Computed values

(101)-oriented alpha-cristobalite SiO2 with 4.9 Q3 Si-OH surface sites per nm², band of the torsion of CH3 bonded to N (mixed with the skeletal bend at Hf bonded to three N and O; skeletal bend at N bonded to two C and Hf; one mode per cell) at the reacting site after the step Al-O-H* + Hf(NMe2)4 → Al-O-Hf(NMe2)3* + HNMe2 (earlier: AlMe3 monomer binds at O-H and loses Me as CH4, then H2O replaces the grafted group's Me with OH, releasing CH4 (twice)), A_cell = 1.6 nm² / r2SCAN+rVV10 (remark: not checked against measurements; the product may have lower forms; less sure, as it couples to atoms that were held) / surface-normal component of the infrared intensity per cell: 0.7 km/mol
cubic GaP, pair made of a cadmium dopant on a gallium site and a sulfur dopant on a phosphorus site, charge 0, atom: P with 3 Ga at 2.32 to 2.33 Å and 1 Cd at 2.48 Å, 2.5 Å from the defect / r2SCAN ΔSCF (remark: such values missed their lab check, which had only other elements; one k-point can split like atoms by about 0.3 eV) / P 2p binding energy shift with respect to the pristine bulk: -0.40 eV / P 2p BE shift due to initial-state effects, relative to the perfect lattice: -0.42 eV / final-state contribution to the P 2p core-level shift relative to the perfect crystal: 0.02 eV